Simulation summary

Crystal	Symmetry	Case	Functional	Remark	Result	lab value
Sr2ZrSnO6	I4/m	-	rVV10	-	calculated band gap 4.16 eV	-
BaSrF2Cl2	No. 74	+1% uniaxial strain along [010], other dimensions held	DFT-PBE	-	mean electron effective mass 0.60 electron masses	-
Ni2InSb	No. 25	at 4 GPa	DFT-PBEsol	-	calculated band gap 0.00 eV	-
SiGe	No. 194	-	revPBE	-	volume 18.7 Å³ per atom	-
Al2PAs	P3m1	+2.4% shear strain between [1-100] and [0001]	DFT-PBE	doubtful	mean electron effective mass 0.32 electron masses	-
Li2AuGe	F-43m	-	PET-MAD-S 1.6 (machine-learned potential)	-	lowest optical phonon at the zone centre (negative if imaginary) 125.7 cm⁻¹	-
In2GaAlO6	No. 187	-2.25% biaxial strain in the (0001) plane	DFT-PBE	-	strain normal to the (0001) plane 1.972 %	-
Sc2GeTiO7	No. 8	-	MACE-MPA-0 (machine-learned potential)	-	lowest optical phonon at the zone centre (negative if imaginary) 116.6 cm⁻¹	-
Na2PbSnO4	No. 187	at 2.5 GPa	DFT-PBE	-	lattice constant a 3.977 Å; lattice constant c 9.318 Å; density 5.671 g/cm³; mean distance to the nearest neighbour 2.175 Å; shortest distance from Pb to its first shell of neighbours 2.296 Å; longest distance from Pb to its first shell of neighbours 2.296 Å	-
GaAlN2	No. 8	-	DFT-PBE	-	lattice constant a 11.65 Å; lattice constant b 3.173 Å; lattice constant c 5.490 Å; density 4.626 g/cm³; mean distance to the nearest neighbour 1.918 Å; β of the conventional cell 118.1 °	-
NbMoIr6	No. 187	-	DFT (r2SCAN)	-	density 19.00 g/cm³; mean distance to the nearest neighbour 2.722 Å; lattice constant a 5.532 Å; lattice constant c 4.425 Å; mean distance from the Ir site to its 12 nearest neighbours 2.746 Å	-
HfZr2TiO8	Cm	+2.25% uniaxial strain along [100]	PET-OMat-S+D3(BJ) (machine-learned potential)	-	energy relative to the unstrained cell 2.078 meV/atom; uniaxial stress, positive in tension 2.184 GPa	-
CuAl	No. 187	-1.5% uniaxial strain along [0001]	EAM (force field)	without LO-TO splitting	highest zone-center phonon frequency 307 cm⁻¹	-
CaCeFe2O6	No. 155	at 4 GPa	DFT-PBEsol	-	lattice constant a 5.342 Å; lattice constant c 12.62 Å; density 6.194 g/cm³; mean distance to the nearest neighbour 1.980 Å; shortest distance from O to its first shell of neighbours 1.895 Å; longest distance from O to its first shell of neighbours 1.918 Å	-
Sr2TiSnO6	No. 87	-	DFT (LDA)	-	formation energy -3.25 eV per atom	-
bcc Fe	No. 229	+0.75% uniaxial strain along [110]	DFT (LDA)	-	net magnetic moment 1.96 μB per atom	unstrained Fe (Im-3m): saturation moment per atom 2.22 μB (ground state)
AlB3N4	Imm2	-	PBE+D3(BJ)	-	volume 9.9 Å³ per atom	-
Sr2ZrTiO6	I4/m	-	hybrid DFT (HSE06)	-	calculated smallest direct gap 4.136 eV	-
CaIn2ZrO6	No. 155	on the lattice of PbIn2ZrO6	mBJ	-	hole mass (harmonic mean over directions) 1.892 m_e	-
AlTaTe4	P-6m2	-	DFT (LDA)	-	calculated band gap 0.00 eV	-
NaBaZrBiO6	P4/nmm	-	DFT-PBE	doubtful	mean electron effective mass 0.38 electron masses	-
Zr2CrSi6	No. 21	-	PET-OMat-S (machine-learned potential)	-	lowest optical phonon at the zone centre (negative if imaginary) 116.5 cm⁻¹	-
In2Ga3AlN6	P3m1	-0.8% biaxial strain in the (11-20) plane	DFT-PBE	-	volume 12.8 Å³ per atom	-
Mo2S3Te	No. 156	-	GW (G0W0@PBEsol)	-	calculated smallest direct gap 1.378 eV	-